{"compound": "the transition state of the gas-phase ligand exchange Mo(N(CH3)2)4 + BH3 → MoH(N(CH3)2)3 + BH2N(CH3)2", "system": "triplet path, step 2 of 2", "method": "ωB97X-D3(BJ)", "B-N distance (bond that the reaction forms) [Å]": 1.47, "B-N Mayer bond order (bond that the reaction forms)": 1.04}
{"compound": "dissociative ionization of gaseous SiHFBr into SiHF + Br⁺ + 2 e⁻ by electron impact", "method": "CCSD(T)//ωB97X-D3(BJ)", "remark": "not checked against measurements", "thermochemical threshold energy at 0 K [eV]": 14.27}
{"compound": "gas-phase reaction cyclo[C(CH(CH3)2)CH2CH2CH(CH3)CH2CH] → cyclo[C(CHCH3)CH2CH2CH(CH3)CH2CH] + CH3", "method": "a collision-limit estimate on ωB97M-V//PBE0-D3(BJ) with Lindemann falloff", "remark": "not checked against measurements", "log10 of an upper bound on the rate constant in s⁻¹ (300 °C, in 100 Pa of N2)": -9.0}
{"compound": "clean Cu(100)", "system": "(dimethylamino)trimethylsilane adsorbed, supercell area of 1.01 nm²", "method": "r²SCAN+rVV10", "shortest distance from the molecule's N to the surface's Cu [Å]": 2.26, "elongation of the molecule's most stretched Si-N bond on adsorption [%]": 4, "net Bader charge of the adsorbed molecule [e]": -0.02}
{"compound": "wurtzite ZnO", "space_group": "P63mc", "system": "Cu on Zn's site next to interstitial Zn, charge +1, atom: Zn with 4 O at 1.90 to 2.24 Å, 1 Cu at 2.27 Å and 2 Zn at 2.65 Å, part of the defect", "method": "PBEsol ΔSCF on r²SCAN geometries", "remark": "such values missed their lab check, which had only other elements", "core-level Zn 2p binding-energy shift (relative to the perfect crystal) [eV]": 1.07}
{"compound": "non-polar orthorhombic (Pbcn) HfO2 with Te on 12.5% of the cation sites", "system": "stress-free, one quasi-random Hf28Te4O64 cell", "method": "r²SCAN+rVV10", "remark": "not checked against measurements", "energy relative to the polar Pca21 phase [meV per formula unit]": 72.8}
{"compound": "the gas-phase dissociative ionization e⁻ + CFClBr2 → CFBr2 + Cl⁺ + 2 e⁻", "method": "CCSD(T)//ωB97X-D3(BJ)", "thermochemical threshold energy at 0 K [eV]": 16.06}
{"compound": "α-cristobalite SiO2(101) with 4.9 single silanols per nm²", "system": "band of the Si-O stretch of OH bonded to Hf and Si (mixed with the motion of the slab's own bonds; one mode per cell) at the reacting site after the step Hf-O-H* + ZrCl4 → Hf-O-ZrCl3* + HCl (earlier: HfCl4 binds at O-H and loses Cl as HCl, then H2O replaces the grafted group's Cl with OH, releasing HCl (three times)), 1.6 nm² cell", "method": "r²SCAN+rVV10", "remark": "not checked against measurements; the product may have lower forms; less sure, as it couples to atoms that were held", "infrared intensity (per cell, field normal to the surface) [km/mol]": 9.4}
{"compound": "SnNb3S6", "space_group": "P6322, #182", "system": "r2SCAN-optimized geometry", "method": "r2SCAN meta-GGA", "ballistic conductance per area (across the (0001) plane) [×10¹⁵ S/m²]": 0.0555, "ballistic conductance per area (across the (10-10) plane) [×10¹⁵ S/m²]": 0.252, "ballistic conductance per area (across the (11-20) plane) [×10¹⁵ S/m²]": 0.252, "ballistic conductance per area (across the (10-11) plane) [×10¹⁵ S/m²]": 0.239}
{"compound": "Si(100)-(2×1), with one H on each dimer atom versus amorphous SiO2 with 4.1 OH per nm²", "system": "initial uptake of tetrakis(dimethylamido)molybdenum with no inhibitor, precursor at 10 Pa", "method": "transition-state theory on HSE06-D3(BJ)//r²SCAN+rVV10 (no better than guessing on published processes)", "remark": "r2SCAN+rVV10 missed its lab check on sticking probabilities; first steps on ideal surfaces, not a film's selectivity; one patch of a glass that a learned potential made; the slab has a lower form; this approach missed its lab check on selectivity; uptake on H-terminated Si may be too high; uptake on SiO2 may be too high", "log10 of the uptake rate on H-terminated Si over that on SiO2 (150 °C)": -3.9, "log10 of the uptake rate on H-terminated Si over that on SiO2 (250 °C)": -4.1, "log10 of the uptake rate on H-terminated Si over that on SiO2 (350 °C)": -4.2}
{"compound": "the gas-phase dissociation GaMe2(OEt) → GaMe2 + OEt", "method": "CCSD(T)//ωB97X-D3(BJ)", "remark": "not checked against measurements; a structure keeps a stray imaginary mode", "bond dissociation energy at 0 K [eV]": 4.22}
{"compound": "amorphous InGaZnO4 with a low mass density of 4.75 g cm⁻³", "system": "O atom (bonded to 1 In and 2 Zn; 3.36 Å from the defect) at an O vacancy (charge 0; the missing O was bonded to 1 In and 2 Zn; nearest metals In at 2.0 Å, Zn at 2.2 Å, Zn at 2.6 Å, Ga at 3.1 Å and Ga at 3.3 Å)", "method": "HSE06 on r²SCAN geometries", "remark": "such values missed their lab check; a learned potential made the glass; includes a lasting rearrangement of the glass", "quadrupole coupling C_Q of ¹⁷O [MHz]": 4.34}
{"compound": "Ir on free-standing pristine 1L 1H-WSe2 under +4% biaxial strain (tensile)", "method": "r²SCAN+rVV10", "remark": "not checked against measurements; a trap on the path costs more to leave", "barrier to pass through the sheet from where it lands [eV]": 0.00}
{"compound": "non-crystalline In–Ga–Zn oxide with [In]:[Ga]:[Zn] = 1:4:1", "system": "Ga atom (bonded to 5 O; to 6 O without the defect; 2.52 Å from the defect) at interstitial H (charge +1; as a hydroxyl; nearest metals Ga at 2.5 Å, Ga at 2.5 Å, Ga at 2.7 Å, Ga at 2.7 Å and Ga at 2.8 Å)", "method": "HSE06 on r²SCAN geometries", "remark": "such values missed their lab check; a learned potential made the glass", "quadrupole coupling C_Q of ⁷¹Ga [MHz]": 17.1}
{"compound": "Hf0.5Zr0.5O2 in the tetragonal P42/nmc structure with Lu replacing 6.25% of the cations, charge-balanced by vacancies on 1.56% of the O sites", "system": "ε_xx = ε_yy = 0% referred to the polar phase's (111) plane, this phase's own lowest-energy orientation, one SQS realization, Hf15Zr15Lu2O63", "method": "HSE06 on r²SCAN+rVV10 geometries", "remark": "not checked against measurements", "computed band gap (counting any defect levels) [eV]": 5.74}
{"compound": "TiN(111) capped by 1 ML O in the next-layer N positions, with one in three O bearing H", "system": "reaction O-H* + AlMe2(OiPr) → O-AlMe(OiPr)* + CH4 (AlMe2(OiPr) = isopropoxodimethylaluminium), 0.93 nm² surface unit cell, gas-phase pressure of 10 Pa", "method": "transition-state theory on r²SCAN+rVV10", "remark": "this method missed its lab check on sticking probabilities", "log10 of the net rate per site in s⁻¹, ignoring competing reactions (150 °C)": 4.4, "log10 of the net rate per site in s⁻¹, ignoring competing reactions (250 °C)": 4.3, "log10 of the net rate per site in s⁻¹, ignoring competing reactions (350 °C)": 4.3, "log10 of the net rate per site in s⁻¹, ignoring competing reactions (450 °C)": 4.3}